Compound, Symmetry, System, Method, Result, measured
Sn3PtS8, R-3m, -, DFT-PBE, volume 23.7 Å³ per atom, -
wurtzite GaN, P63mc, -, DFT-r2SCAN, wavenumber of the lowest-lying optical phonon at the Brillouin zone centre (negative if imaginary) 142.4 1/cm; mean high-frequency relative permittivity 5.424; orientationally averaged refractive index in the long-wavelength limit 2.329, "electronic permittivity 5.3, refractive index 2.5 (wurtzite, 298 K, near band gap energy)"
Al4HfZrC5, R3m, -1.6% biaxial strain in the (0001) plane, DFT-PBE, ε⊥ (normal to the (0001) plane) 0.681 %, -
Co8InO13, R-3, -, PBE+U, E_f -1.16 eV per atom, -
C5Ta4Zr, R-3m, biaxially strained by -3% in the (0001) plane, SevenNet-l3i5 (machine-learned potential), volume 11.2 Å³ per atom, -
IrCoSi2, Pmn21, -, SevenNet-0 (machine-learned potential), wavenumber of the lowest-lying optical phonon at the Brillouin zone centre (negative if imaginary) 80.87 1/cm, -
Fe2Ni, I4/mmm, -, DFT-PBE, DOS near EF (about ±0.2 eV) 0.811 states/eV per atom; average Fermi velocity 3.582 10⁵ m/s; degree of spin polarisation around EF -39.20 %; maximum site-projected spin moment 2.553 μ_B, -
GeO4Sn, Cmmm, [100] axis strained uniaxially by +1%, DFT-PBE, lattice parameter a 6.592 Å; length of lattice vector b 6.654 Å; c-axis length 3.073 Å; calculated density 6.291 g/cm^3; mean NN distance 1.960 Å; minimum first-shell coordination distance d_min of Ge 1.929 Å, -